Sn2Ge5 (Cm), arsenic dopant on a germanium site (As(Ge)) (site 3 of 10), substituted fraction x = 1/30 | DFT (PBEsol) (remark: doubtful) | ΔE_sub 0.15 eV